Computed values

## WV₃S₆Te₂ in P3m1, trigonal
HSE06 hybrid DFT results
remark: doubtful: it includes the strain energy of another functional's geometry
E_f: -0.78 eV/atom

## TiRhPt in P6₃/mmc, hexagonal
PET-MAD-S 1.6 (machine-learned potential) results
E_f: -0.86 eV/atom

## In₃YSb₂Te₆ in Cm, monoclinic
MACE-MPA-0 (machine-learned potential) results
E_f: -0.45 eV/atom

## CuCd2InS4 in I-42m
rev-vdW-DF2 results
E_f: -0.66 eV/atom